Calculated properties

Crystal & Symmetry & Case & Method & E_vac − EF [eV] \\
\hline
(11-23)-oriented Lu2TaS6 surface & P-31m & - & r2SCAN+D4 & 6.28 \\
Hf10Ge7 & P-31m & (0001) surface & DFT-r2SCAN & 3.39 \\
(0001)-oriented Zr2Cu2As3 surface & P63/mmc & - & DFT-r2SCAN & 4.51 \\
Zr5N6 & R-3m & (10-17) surface & DFT-r2SCAN & 2.59 \\